Calculated properties

According to LAK with a full core hole on r2SCAN geometries, an O atom (neighbours Ga at 1.80 Å (which has 4 O), Zn at 1.95 Å (4 O), Ga at 1.95 Å (5 O)) in amorphous InGaZnO4 of low density (5.24 g/cm³) (defect-free, quenched sample 2, 1 eV broadening, energy scale calibrated to ZnO's measured peak) (remark: not checked against measurements; a learned potential made the glass) has an oxygen K-shell absorption cross-section σ at the spectrum's only peak of 1.33 Mb.